Relaxed structures from a DFT study of In on Zn's site at the Se core of the 30° Shockley partial in ZnSe (F-43m)

They can include metastable forms and reference structures, such as a clean host or a free molecule. Learned potentials proposed many of the starting structures, and made any amorphous part.

The defect in the dipole's cell (InSe288Zn287, charge +1), relaxed in r2SCAN:
576
Lattice="21.4935 -19.6491 0.9503 20.2659 19.6491 -1.1305 0 0 16.0278" pbc="T T T"
Se 11.007 9.373 -0.539
Zn 27.241 10.253 -0.525
Se 27.236 12.684 -0.487
Se 15.687 6.105 -0.379
Zn 24.959 6.975 -0.413
Se 17.986 9.382 -0.379
Se 24.939 9.414 -0.432
Zn 13.332 10.181 -0.44
Zn 20.301 10.208 -0.377
Se 13.355 12.656 -0.437
Se 20.31 12.661 -0.356
Zn 15.686 13.461 -0.365
Zn 22.625 13.494 -0.388
Zn 22.729 3.688 -0.268
Se 22.667 6.133 -0.35
Zn 18.002 6.925 -0.347
Se 22.654 15.944 -0.319
Zn 18.071 16.76 -0.273
Se 25.251 -0.423 -0.071
Zn 20.614 0.409 -0.088
Zn 27.494 0.466 -0.094
Zn 13.74 0.36 -0.026
Se 16.164 -3.689 0.132
Zn 18.456 -2.864 0.077
Zn 25.43 -2.881 0.121
Se 27.866 -6.944 0.25
Se 30.206 -3.627 0.231
Se 13.922 -6.967 0.318
Zn 30.188 -6.129 0.325
Zn 11.61 -2.957 0.304
Zn 9.291 -6.171 0.54
Se 9.292 -3.746 0.613
Zn 32.557 -2.914 0.573
Se 37.229 -3.722 0.658
Zn 4.706 -2.868 0.748
Se 39.686 -0.427 0.801
Se 4.774 -0.413 0.864
Se 32.77 -0.418 0.853
Zn 37.41 0.416 0.853
Zn 2.51 0.434 0.953
Se 37.582 2.864 1.057
Zn 5.103 3.688 1.198
Zn 33.084 3.796 1.2
In 9.758 0.222 1.314
Se 33.068 6.211 1.268
Zn 30.744 0.671 1.4
Se 9.853 2.872 1.383
Se 30.756 3.035 1.45
Zn 7.511 6.902 1.397
Se 12.178 6.076 1.537
Zn 28.414 7.028 1.456
Se 28.409 9.45 1.466
Zn 26.074 13.481 1.533
Zn 12.257 3.599 1.604
Se 26.134 6.159 1.586
Zn 14.501 6.901 1.614
Se 14.497 9.37 1.572
Se 21.463 9.392 1.624
Zn 16.819 10.187 1.622
Zn 23.77 10.22 1.58
Se 16.838 12.65 1.638
Se 23.763 12.662 1.607
Se 16.955 2.851 1.723
Se 23.902 2.858 1.744
Zn 19.255 3.671 1.745
Zn 26.164 3.725 1.661
Se 19.185 6.122 1.664
Zn 21.49 6.945 1.652
Zn 19.16 13.476 1.653
Se 19.203 15.933 1.723
Zn 21.526 16.776 1.699
Se 21.79 -0.418 1.93
Se 28.711 -0.408 1.935
Zn 17.166 0.405 1.92
Zn 24.069 0.415 1.914
Se 14.896 -0.434 1.982
Se 24.244 -16.765 2.109
Zn 19.64 -15.942 2.132
Se 19.633 -3.681 2.089
Se 26.642 -3.675 2.146
Zn 15.001 -2.879 2.138
Zn 21.933 -2.869 2.08
Se 19.703 -13.492 2.206
Se 26.657 -13.501 2.225
Zn 22.026 -12.669 2.189
Se 22.044 -10.213 2.208
Zn 17.418 -9.39 2.243
Zn 24.365 -9.406 2.228
Se 17.387 -6.947 2.221
Se 24.357 -6.943 2.19
Zn 26.677 -6.15 2.239
Zn 19.693 -6.131 2.174
Zn 28.963 -2.895 2.191
Zn 15.125 -12.642 2.289
Se 29.021 -10.263 2.316
Se 15.106 -10.21 2.323
Se 31.355 -6.957 2.347
Zn 12.762 -6.173 2.34
Se 12.735 -3.749 2.305
Zn 31.34 -9.446 2.402
Zn 10.463 -9.404 2.476
Se 10.453 -6.981 2.522
Zn 33.69 -6.182 2.512
Se 33.734 -3.701 2.578
Zn 8.109 -2.937 2.63
Se 5.799 -3.736 2.734
Zn 36.088 -2.904 2.665
Se 36.234 -0.436 2.843
Zn 40.844 0.421 2.818
Se 1.363 -0.414 2.948
Zn 5.926 0.401 2.868
Zn 33.992 0.463 2.878
Se 8.106 -0.556 3.077
Zn 36.477 3.718 3.072
Se 6.267 2.845 3.194
Se 34.152 2.889 3.182
Zn 31.913 7.023 3.29
Zn 8.648 3.551 3.435
Se 8.674 6.051 3.412
Se 29.593 6.235 3.447
Zn 29.557 3.828 3.47
Zn 10.997 6.886 3.528
Se 11.006 9.371 3.469
Zn 27.239 10.25 3.484
Se 27.235 12.677 3.521
Se 13.445 2.814 3.647
Se 15.692 6.109 3.628
Zn 24.959 6.973 3.594
Se 17.988 9.384 3.629
Se 24.938 9.411 3.576
Zn 13.331 10.181 3.568
Zn 20.302 10.208 3.631
Se 13.355 12.656 3.571
Zn 15.686 13.461 3.643
Zn 22.624 13.494 3.621
Se 27.337 2.89 3.67
Zn 15.751 3.648 3.708
Zn 22.728 3.688 3.739
Se 22.667 6.132 3.657
Zn 18.006 6.927 3.661
Se 20.309 12.661 3.652
Se 22.652 15.943 3.69
Zn 18.072 16.76 3.737
Se 20.442 2.856 3.761
Se 11.404 -0.484 3.876
Se 18.338 -0.418 3.934
Se 25.25 -0.423 3.937
Zn 20.619 0.41 3.921
Zn 27.494 0.466 3.913
Zn 13.648 0.348 3.952
Se 20.768 -16.775 4.128
Zn 23.101 -15.944 4.118
Se 16.169 -3.691 4.149
Se 23.122 -3.681 4.098
Zn 18.459 -2.866 4.087
Zn 25.43 -2.88 4.127
Se 23.173 -13.487 4.189
Zn 18.566 -12.663 4.217
Zn 25.505 -12.682 4.227
Se 18.569 -10.215 4.242
Se 25.531 -10.217 4.236
Zn 20.884 -9.398 4.211
Se 20.864 -6.945 4.181
Zn 16.222 -6.132 4.228
Zn 23.176 -6.139 4.184
Se 30.206 -3.628 4.237
Se 16.248 -13.49 4.281
Zn 13.948 -9.401 4.34
Zn 27.862 -9.43 4.307
Se 13.925 -6.971 4.338
Se 27.867 -6.948 4.255
Zn 30.188 -6.131 4.331
Zn 11.537 -2.864 4.288
Se 11.63 -10.203 4.467
Zn 9.291 -6.173 4.548
Se 9.272 -3.762 4.607
Zn 32.557 -2.915 4.579
Se 37.229 -3.722 4.666
Zn 4.704 -2.862 4.763
Se 39.687 -0.427 4.813
Se 4.777 -0.411 4.881
Se 32.77 -0.418 4.86
Zn 37.41 0.416 4.861
Zn 2.517 0.431 4.966
Se 37.582 2.863 5.063
Zn 5.114 3.678 5.2
Zn 33.084 3.796 5.208
Se 33.069 6.211 5.276
Zn 30.744 0.671 5.408
Se 9.899 2.769 5.447
Zn 7.517 6.9 5.403
Se 30.756 3.036 5.458
Se 12.187 6.088 5.547
Zn 28.415 7.031 5.464
Se 28.411 9.453 5.476
Zn 26.083 13.503 5.537
Zn 12.217 3.611 5.611
Se 26.135 6.161 5.594
Zn 14.506 6.909 5.62
Se 14.502 9.377 5.58
Se 21.468 9.397 5.632
Zn 16.823 10.192 5.63
Zn 23.774 10.228 5.586
Se 16.841 12.655 5.646
Se 23.773 12.67 5.613
Se 16.96 2.854 5.731
Zn 26.164 3.727 5.668
Se 19.19 6.125 5.671
Zn 21.494 6.949 5.659
Zn 19.163 13.479 5.662
Se 19.208 15.936 5.732
Zn 21.533 16.778 5.71
Zn 10.095 0.28 5.77
Se 23.902 2.86 5.751
Zn 19.259 3.673 5.752
Se 21.791 -0.417 5.94
Se 28.711 -0.407 5.942
Zn 17.154 0.406 5.914
Zn 24.07 0.417 5.923
Se 14.881 -0.426 5.953
Se 24.249 -16.765 6.114
Zn 19.639 -15.943 6.139
Se 19.635 -3.681 6.099
Zn 14.983 -2.868 6.141
Zn 21.935 -2.868 6.088
Se 19.703 -13.492 6.212
Se 26.661 -13.505 6.228
Zn 22.025 -12.669 6.195
Se 22.044 -10.213 6.214
Zn 24.364 -9.405 6.232
Se 17.39 -6.947 6.23
Se 24.358 -6.942 6.195
Zn 19.695 -6.131 6.182
Zn 26.677 -6.149 6.242
Se 26.642 -3.674 6.151
Zn 28.964 -2.895 6.197
Zn 15.126 -12.642 6.297
Se 29.022 -10.264 6.32
Se 15.108 -10.211 6.333
Zn 17.419 -9.389 6.252
Zn 12.75 -6.144 6.339
Se 12.707 -3.717 6.275
Zn 31.34 -9.443 6.408
Se 31.355 -6.955 6.354
Zn 10.463 -9.395 6.488
Se 10.45 -6.972 6.538
Zn 33.691 -6.181 6.519
Se 33.735 -3.7 6.585
Zn 8.127 -2.849 6.607
Se 5.825 -3.716 6.739
Zn 36.089 -2.903 6.673
Zn 6.024 0.41 6.849
Zn 40.851 0.421 6.828
Se 36.235 -0.435 6.852
Zn 33.992 0.463 6.885
Se 8.198 -0.502 7.002
Se 1.37 -0.412 6.963
Zn 36.478 3.716 7.079
Se 6.284 2.863 7.198
Se 34.152 2.889 7.189
Zn 31.914 7.027 7.298
Zn 8.676 3.557 7.404
Se 8.678 6.062 7.418
Zn 29.557 3.83 7.477
Se 29.594 6.237 7.455
Zn 10.998 6.897 7.531
Se 11.009 9.381 7.477
Zn 27.243 10.263 7.491
Se 27.241 12.692 7.528
Se 13.458 2.835 7.649
Se 15.701 6.12 7.635
Zn 24.961 6.979 7.601
Se 17.995 9.392 7.636
Se 24.942 9.418 7.583
Zn 13.334 10.186 7.575
Zn 20.309 10.215 7.637
Se 13.358 12.661 7.578
Zn 22.635 13.505 7.626
Se 27.338 2.892 7.677
Zn 15.761 3.661 7.716
Zn 22.73 3.691 7.746
Se 22.669 6.136 7.664
Zn 18.014 6.935 7.668
Se 20.319 12.669 7.659
Zn 15.689 13.465 7.65
Se 22.673 15.954 7.697
Zn 18.075 16.762 7.744
Se 20.444 2.858 7.769
Se 11.472 -0.466 7.883
Se 18.327 -0.414 7.935
Se 25.252 -0.422 7.944
Zn 13.714 0.383 7.95
Zn 20.612 0.411 7.926
Zn 27.495 0.468 7.92
Se 20.769 -16.774 8.133
Zn 23.102 -15.943 8.119
Se 16.161 -3.684 8.148
Se 23.124 -3.68 8.105
Zn 18.453 -2.862 8.09
Zn 25.432 -2.88 8.134
Se 23.173 -13.486 8.194
Zn 18.568 -12.664 8.224
Zn 25.504 -12.679 8.224
Se 18.572 -10.216 8.249
Se 25.531 -10.213 8.239
Zn 20.886 -9.398 8.218
Se 20.867 -6.945 8.188
Zn 16.219 -6.127 8.233
Zn 23.178 -6.139 8.191
Se 30.206 -3.626 8.244
Se 16.25 -13.492 8.287
Zn 13.946 -9.39 8.343
Zn 27.86 -9.421 8.305
Se 13.92 -6.957 8.335
Se 27.867 -6.941 8.259
Zn 30.189 -6.129 8.337
Zn 11.539 -2.871 8.28
Se 11.631 -10.199 8.475
Zn 9.291 -6.137 8.558
Se 9.264 -3.72 8.612
Zn 32.557 -2.914 8.586
Se 37.232 -3.719 8.673
Zn 4.727 -2.84 8.759
Se 39.69 -0.426 8.822
Se 4.821 -0.388 8.873
Se 32.77 -0.417 8.866
Zn 37.413 0.416 8.869
Zn 2.548 0.431 8.969
Se 37.584 2.864 9.071
Zn 5.108 3.693 9.182
Zn 33.085 3.796 9.214
Se 33.07 6.211 9.282
Zn 30.744 0.672 9.414
Zn 7.507 6.929 9.385
Se 9.903 2.794 9.454
Se 30.756 3.036 9.464
Zn 28.416 7.035 9.471
Se 28.412 9.459 9.482
Zn 26.094 13.523 9.541
Zn 12.222 3.624 9.608
Se 12.191 6.099 9.552
Se 26.136 6.164 9.601
Zn 14.51 6.915 9.626
Se 14.505 9.383 9.587
Se 21.474 9.404 9.639
Zn 16.826 10.196 9.636
Zn 23.78 10.239 9.593
Se 23.784 12.683 9.62
Se 16.963 2.858 9.741
Zn 26.165 3.729 9.675
Se 19.193 6.129 9.679
Zn 21.497 6.954 9.666
Se 16.845 12.658 9.653
Zn 19.168 13.483 9.667
Se 19.216 15.939 9.738
Zn 21.541 16.783 9.712
Zn 10.19 0.322 9.759
Se 23.903 2.861 9.758
Zn 19.262 3.677 9.76
Se 21.79 -0.417 9.943
Se 28.711 -0.406 9.95
Zn 17.157 0.409 9.925
Zn 24.069 0.418 9.928
Se 14.881 -0.419 9.973
Se 24.25 -16.762 10.116
Zn 19.641 -15.943 10.145
Se 19.634 -3.68 10.1
Zn 14.988 -2.864 10.145
Zn 21.934 -2.868 10.093
Se 19.705 -13.492 10.219
Se 26.658 -13.491 10.229
Zn 22.027 -12.669 10.201
Se 22.046 -10.213 10.222
Zn 24.366 -9.405 10.238
Se 17.391 -6.946 10.232
Se 24.359 -6.942 10.203
Zn 19.696 -6.13 10.187
Zn 26.678 -6.148 10.249
Se 26.643 -3.673 10.159
Zn 28.964 -2.894 10.204
Zn 15.127 -12.642 10.301
Se 15.11 -10.211 10.333
Se 29.019 -10.242 10.322
Zn 17.42 -9.389 10.256
Zn 12.754 -6.137 10.343
Se 12.709 -3.708 10.277
Zn 31.342 -9.437 10.415
Se 31.356 -6.95 10.361
Zn 10.464 -9.387 10.493
Se 10.451 -6.96 10.54
Zn 33.692 -6.178 10.527
Se 33.736 -3.698 10.592
Se 5.847 -3.687 10.746
Zn 8.162 -2.85 10.651
Zn 36.089 -2.902 10.68
Zn 40.861 0.421 10.832
Se 36.234 -0.435 10.858
Zn 5.968 0.46 10.876
Zn 33.992 0.464 10.892
Se 1.385 -0.408 10.963
Se 8.202 -0.427 10.969
Zn 36.479 3.718 11.086
Se 6.271 2.897 11.197
Se 34.153 2.889 11.196
Zn 31.914 7.026 11.303
Zn 8.656 3.643 11.373
Se 8.666 6.116 11.408
Zn 29.557 3.83 11.483
Se 29.594 6.237 11.46
Zn 11.003 6.9 11.537
Se 11.011 9.384 11.485
Zn 27.243 10.266 11.496
Se 27.242 12.698 11.533
Se 15.698 6.12 11.643
Zn 24.962 6.982 11.608
Se 17.994 9.391 11.643
Se 24.943 9.421 11.59
Zn 13.335 10.187 11.582
Zn 20.308 10.216 11.644
Se 13.358 12.661 11.585
Zn 22.636 13.505 11.633
Se 13.455 2.839 11.652
Se 27.338 2.892 11.683
Zn 15.763 3.663 11.725
Se 22.67 6.138 11.672
Zn 18.012 6.935 11.676
Se 20.32 12.669 11.666
Zn 15.689 13.465 11.656
Se 22.675 15.955 11.704
Zn 18.074 16.762 11.748
Se 20.445 2.858 11.777
Zn 22.731 3.692 11.753
Se 11.461 -0.457 11.892
Se 18.336 -0.416 11.94
Zn 20.618 0.412 11.932
Zn 27.494 0.467 11.927
Se 25.25 -0.422 11.95
Zn 13.705 0.402 11.97
Se 20.771 -16.774 12.14
Zn 23.104 -15.943 12.123
Se 16.167 -3.688 12.148
Se 23.123 -3.681 12.111
Zn 18.458 -2.864 12.095
Zn 25.431 -2.88 12.141
Se 23.175 -13.486 12.201
Zn 18.568 -12.663 12.23
Zn 25.505 -12.678 12.232
Se 25.531 -10.212 12.248
Zn 20.886 -9.398 12.225
Se 20.866 -6.944 12.195
Zn 16.224 -6.131 12.236
Zn 23.178 -6.139 12.198
Se 16.249 -13.49 12.293
Se 18.571 -10.215 12.256
Zn 13.949 -9.4 12.344
Zn 27.859 -9.418 12.315
Se 13.927 -6.969 12.329
Se 27.866 -6.939 12.268
Zn 30.189 -6.127 12.345
Se 30.206 -3.624 12.252
Zn 11.552 -2.861 12.289
Se 11.632 -10.2 12.477
Zn 9.293 -6.143 12.561
Se 9.278 -3.716 12.637
Zn 32.557 -2.913 12.593
Se 37.232 -3.719 12.679
Zn 4.729 -2.845 12.767
Se 39.689 -0.425 12.822
Se 4.826 -0.39 12.893
Se 32.77 -0.417 12.873
Zn 37.412 0.417 12.874
Zn 2.546 0.432 12.979
Zn 9.455 0.325 13.061
Se 37.584 2.865 13.077
Zn 5.099 3.695 13.196
Zn 33.085 3.796 13.221
Se 33.07 6.21 13.288
Zn 30.743 0.671 13.421
Se 9.819 2.788 13.389
Zn 7.503 6.932 13.401
Se 30.756 3.036 13.47
Zn 28.415 7.032 13.477
Se 28.411 9.455 13.486
Zn 12.184 3.561 13.605
Se 12.171 6.055 13.557
Se 26.135 6.162 13.607
Zn 14.49 6.893 13.633
Se 14.496 9.366 13.593
Se 21.471 9.4 13.646
Zn 16.817 10.186 13.643
Zn 23.777 10.234 13.6
Se 23.78 12.679 13.628
Zn 26.091 13.514 13.551
Se 16.961 2.852 13.747
Zn 26.164 3.728 13.682
Se 19.19 6.126 13.686
Zn 21.494 6.952 13.673
Se 16.84 12.65 13.659
Zn 19.162 13.477 13.673
Se 19.208 15.935 13.743
Zn 21.531 16.778 13.716
Se 23.903 2.859 13.765
Zn 19.26 3.674 13.768
Zn 17.164 0.403 13.928
Zn 24.069 0.416 13.936
Se 14.891 -0.428 13.972
Se 21.79 -0.418 13.952
Se 28.711 -0.407 13.956
Se 24.246 -16.763 14.125
Se 19.633 -3.68 14.109
Zn 14.994 -2.876 14.147
Zn 21.933 -2.869 14.101
Zn 19.642 -15.942 14.152
Se 19.704 -13.492 14.226
Se 26.656 -13.492 14.242
Zn 22.027 -12.669 14.208
Se 22.045 -10.213 14.229
Zn 24.366 -9.406 14.247
Se 17.389 -6.946 14.24
Se 24.358 -6.943 14.211
Zn 19.695 -6.13 14.195
Se 26.642 -3.674 14.167
Zn 28.963 -2.894 14.212
Zn 15.127 -12.641 14.309
Se 15.108 -10.21 14.341
Se 29.018 -10.241 14.334
Zn 17.419 -9.389 14.264
Zn 12.765 -6.169 14.339
Zn 26.678 -6.149 14.259
Se 12.725 -3.746 14.268
Zn 31.342 -9.437 14.422
Se 31.356 -6.95 14.369
Zn 10.463 -9.396 14.496
Se 10.452 -6.97 14.541
Zn 33.692 -6.179 14.534
Se 33.735 -3.698 14.599
Zn 8.158 -2.869 14.676
Zn 36.089 -2.902 14.686
Se 5.842 -3.696 14.757
Zn 40.848 0.422 14.835
Se 36.234 -0.435 14.863
Zn 5.973 0.415 14.922
Zn 33.992 0.464 14.899
Se 1.369 -0.411 14.962
Se 8.222 -0.445 14.991
Zn 36.478 3.718 15.093
Se 6.246 2.868 15.212
Se 34.153 2.889 15.203
Zn 8.608 3.614 15.337
Zn 31.914 7.022 15.309
Se 8.663 6.09 15.417
Zn 29.557 3.828 15.49
Se 29.593 6.235 15.466
Zn 10.999 6.889 15.537
Se 13.436 2.8 15.655
Se 27.337 2.891 15.69
Zn 15.745 3.645 15.725
Se 11.568 -0.615 15.766
Se 20.443 2.855 15.784
Se 18.33 -0.416 15.952
Se 20.77 -16.774 16.148
Zn 23.103 -15.943 16.135
Se 23.122 -3.681 16.118
Se 23.174 -13.486 16.21
Zn 18.567 -12.663 16.237
Zn 25.505 -12.68 16.245
Zn 20.885 -9.398 16.232
Se 20.865 -6.945 16.202
Zn 16.22 -6.132 16.246
Zn 23.177 -6.14 16.205
Se 16.249 -13.49 16.301
Se 18.57 -10.215 16.263
Se 25.531 -10.215 16.258
Zn 27.86 -9.425 16.331
Zn 13.948 -9.399 16.356
Se 11.631 -10.203 16.483
